Simulation summary

HSE06 predicts that a hexagonal MgYbGa4(11-20) slab (P-6m2) (film thickness 4.4 Å) (remark: doubtful: the cells may differ in a second way, such as a distortion that only some of them made, so their differences needn't come from the stated change) has an E_vac − EF of 3.87 eV.

GGA-PBEsol gives a monoclinic Ge2SbTe4(110) slab (C2/m) (film thickness 11.6 Å) an E_vac − EF of 4.61 eV.

r2SCAN+D3(BJ) gives a rhombohedral La4Ga2Al(10-11) slab (R-3m) (film thickness 4.4 Å) an E_vac − EF of 2.39 eV.

HSE12s+SOC gives the (001) surface of InTeS (Cmcm) (14.2 Å film) an E_vac − EF of 5.02 eV.